Computed values

[PBEsol] Ru_6/m-ZrO2(-111) (clean surface), lowest form found, unreacted with the surface (remark: the same calculation in r2SCAN+rVV10 missed its lab check): energy per atom relative to the bulk metal = 2.39 eV, per-atom atomization energy of the supported cluster, to free atoms and the bare surface = 5.38 eV, energy required to break up into separate 4- and 2-atom clusters on the surface = 4.14 eV, energy required to break up into separate 3- and 3-atom clusters on the surface = 4.41 eV
[PBEsol] Ca-Hf co-doped wurtzite AlN with 4.17% Ca and 4.17% Hf on the cation sites, stress-free, one quasi-random Al44Ca2Hf2N48 cell (remark: the same calculation in r2SCAN+rVV10 missed its lab check): electromechanical coupling coefficient k_t² = 10.1 %
[PBEsol] aluminum, beryllium on a lattice site (Be(Al)) (remark: this method missed its lab check): triply degenerate eigenvalue of the elastic dipole tensor (> 0 for dilatation of the crystal) = -3.8 eV
[DD-r²SCAN] tetragonal rutile tin dioxide, substitutional tungsten on the tin site (W(Sn)), in its lowest form at each charge (remark: not checked against measurements): (2+/+) charge transition level above the VBM = 2.49 eV, pressure coefficient of the energy separation from the VBM up to the (+2/+1) level = 1 meV/GPa, pressure coefficient of the energy separation from the (+2/+1) level up to the CBM = 52 meV/GPa
[ωB97X-D3(BJ)] gaseous Li(allyl), name: (allyl)lithium: ZPE = 1.888 eV
[ωB97M-V//ωB97X-D3(BJ)] formation of the F⁺ fragment ion from gaseous GeFCl3⁺ by neutral loss of GeCl3 (remark: not checked against measurements): ΔE of dissociation at 0 K = 10.83 eV
[LAK on r²SCAN geometries] amorphous InGaZnO_x (In/Ga/Zn molar ratio 5/1/6), In atom (neighbours O at 2.08, 2.12, 2.13, 2.18 and 2.20 Å; nearest metal Zn at 3.04 Å; 4.82 Å from the defect) at an O vacancy (charge +1; the missing O was bonded to 2 In and 2 Zn; nearest metals In at 2.0 Å, Zn at 2.1 Å, In at 2.2 Å, Zn at 2.6 Å and Ga at 3.6 Å) (remark: not checked against measurements; a learned potential made the glass; the isotropic part lacks core polarization; this form is never the stable one in HSE06): ¹¹⁵In isotropic hyperfine coupling constant = 21.0 MHz, principal hyperfine parameter Aii of ¹¹⁵In (smallest in magnitude) = 19.9 MHz, intermediate-magnitude principal value of the ¹¹⁵In hyperfine tensor = 20.0 MHz, ¹¹⁵In HFCC (largest-magnitude principal component) = 23.2 MHz
[HSE06] monoclinic gallium oxide, gallium vacancy (V(Ga)), charge 0, spin 1/2, on the Ga site with 4 O at a mean 1.84 Å, about C1 symmetry, nucleus: Ga with 5 O at 1.87 to 2.08 Å, part of the defect, 3.19 Å from the atom with the most spin (remark: this charge is never the stable one; the isotropic part lacks core polarization): ⁶⁹Ga A-tensor eigenvalue of least magnitude = -3.24 MHz, ⁶⁹Ga A-tensor eigenvalue of intermediate magnitude = -4.55 MHz, ⁶⁹Ga A-tensor eigenvalue of largest magnitude = -4.58 MHz